Computed values

Formula	Case	Method	Remark	Change in atomic-sphere s occupancy Δns (same atom, with the defect minus without)
a-In–Ga–Zn–O with cation ratio In:Ga:Zn = 1:2:1	Ga atom (with a share of the trapped electrons; neighbours O at 1.84, 1.89 and 1.91 Å; nearest metal In at 2.85 Å; 1.7 Å from the defect) at an O vacancy (charge 0; the missing O was bonded to 1 In, 1 Ga and 1 Zn; nearest metals Ga at 1.7 Å, In at 1.8 Å, Zn at 1.9 Å, Ga at 3.7 Å and In at 4.0 Å)	DFT (r2SCAN)	a learned potential made the glass	0.05
a-InGaO (In:Ga = 2:1)	In atom (with a share of the trapped electrons; neighbours O at 2.13, 2.16, 2.19, 2.35 and 2.37 Å; nearest metal In at 3.14 Å; 1.92 Å from the defect) at an O vacancy (charge 0; the missing O was bonded to 4 In; nearest metals In at 1.7 Å, In at 1.9 Å, In at 2.3 Å, In at 2.4 Å and Ga at 3.5 Å)	DFT (r2SCAN)	a learned potential made the glass; it may ionize in a larger cell	0.07